crystal  space group  case  theory  E_f [eV/atom]  lab value
Cr2GaGe  P21  -  r²SCAN  0.01  -
Al8Fe4La  P1  -  r²SCAN  -0.31  -
K8SrMgW4ReO20(AsO4)  P1  no spin  HSE  -2.16  -
Mo3O5  P21/c  -  r2SCAN+U  -1.92  -
cubic ZrO2  Fm-3m  -  r2SCAN+rVV10  -3.76  ZrO2 (baddeleyite, P21/c): formation enthalpy -1097.5 kJ/mol (298.15 K)
Sb4Se3  R-3m  -  optB86b-vdW  -0.18  -
AlF6Li3  P21/c  -  r2SCAN0  -3.55  AlF6Li3 (B): formation enthalpy -808.7 kcal/mol, or -3.507 eV/atom (298 K)
K7Te16Ti8  R-3m  -  r2SCAN+rVV10  -1.01  -
CoPt2Te4  P3m1  no spin  r2SCAN+rVV10  -0.26  -
Al3O6Ti  R32  -  r²SCAN  -3.21  -
As4F7Zr4  C2/m  spin-unpolarized  r2SCAN+rVV10  -2.71  -
LiS6Sc2Zn3  R3m  -  r2SCAN+rVV10  -1.51  -
Bi3Ca5  P63/mcm  -  r2SCAN+rVV10  -1.04  -
B6CeFeMn  Imm2  -  r²SCAN  -0.54  -
Cl5IrNi  C2/m  -  r2SCAN+U+rVV10  -0.84  -
MnIr  I41/amd  -  r²SCAN  -0.37  -
YMn3O5  R-3m  -  r²SCAN  -2.51  -
FePtTe3  Pc  -  r²SCAN  -0.20  -
Zn4SiN4  Pc  -  r²SCAN  -0.42  -
C26Os16Ta27  P-3  spin-unpolarized  r²SCAN  -0.48  -
Lu2O5Zn2  Pc  -  r²SCAN  -2.77  -
AgCu2S4Sb  I-42m  -  r2SCAN+rVV10  -0.26  -
N2ScV  Fd-3m  -  GGA-PBEsol  -1.63  -
NiGa  P213  -  GGA-PBEsol  -0.45  NiGa (B2, Pm-3m): formation enthalpy -91 kJ/mol, or -0.47 eV/atom